With r2SCAN+rVV10, we obtain for the reaction O-H* + MoCl5 → O-MoCl4* + HCl at a full inhibitor layer of (dimethylamino)dimethyl(octyl)silane (bound by SiMe2(nOct)(NMe2) + H* → SiC10H23* + C2H7N; 2.8 per nm²) on amorphous SiO$_2$ surface with an OH density of 4.1 nm⁻² (A = 1.45 nm² per cell) (remark: not checked against measurements; a higher saddle may lie on the way; an unconfirmed saddle; one patch of a glass that a learned potential made; the slab has a lower form) an energy of the transition state with respect to the separated reactants of 2.50 eV, an energy barrier with respect to the adsorbed state of 3.33 eV and an inhibitor-induced shift in transition-state energy (inhibited minus uninhibited surface, each at its best site) of 2.91 eV. With r2SCAN+rVV10, we obtain for the reaction Mo(PhEt)2 → C16H19Mo* + H* (by C-H scission; Mo(PhEt)2 = bis(ethylbenzene)molybdenum) at a full inhibitor layer of pyridine (bound by pyridine → C5H4N* + ½ H2; 4.7 per nm²), less one molecule per cell, on pristine W(110) (A = 1.48 nm² per cell) (remark: not checked against measurements; a higher saddle may lie on the way; a spectator ligand has slipped on or left its metal; a structure isn't fully relaxed; other bonds change too; the inhibitors move aside, over an unknown barrier) an energy of the transition state with respect to the separated reactants of -0.17 eV and an inhibitor-induced shift in transition-state energy (inhibited minus uninhibited surface, each at its best site) of 3.73 eV. Calculations on the reaction Ru(EtCp)(dmpd) → Ru(dmpd)* + EtCp* (Ru(EtCp)(dmpd) = (2,4-dimethylpentadienyl)(ethylcyclopentadienyl)ruthenium) at a full inhibitor layer of butanethiol (bound by BuSH → C4H9S* + ½ H2; 6.1 per nm²) on bare Cu(111) (1.48 nm² cell) with rev-vdW-DF2//r2SCAN+rVV10 (remark: not checked against measurements; a surface atom is drawn up, over an unknown barrier; from a constrained structure, not a true saddle; its electronic state is in doubt) yield an energy of the transition state with respect to the separated reactants of 3.80 eV, an energy barrier with respect to the adsorbed state of 4.20 eV and an inhibitor-induced shift in transition-state energy (inhibited minus uninhibited surface, each at its best site) of 3.30 eV. Calculations on the reaction Ru(EtCp)2 → C14H17Ru* + H* (by C-H scission; Ru(EtCp)2 = bis(ethylcyclopentadienyl)ruthenium) at a full inhibitor layer of benzenethiol (bound by PhSH → C6H5S* + ½ H2; 1.9 per nm²), less one molecule per cell, on pristine Ru(0001) (A = 1.57 nm² per cell) with optB88-vdW//r2SCAN+rVV10 (remark: not checked against measurements; an unconfirmed saddle; the inhibitors move aside, over an unknown barrier) yield an energy of the transition state with respect to the separated reactants of -1.12 eV, an energy barrier with respect to the adsorbed state of 0.72 eV and an inhibitor-induced shift in transition-state energy (inhibited minus uninhibited surface, each at its best site) of 0.56 eV.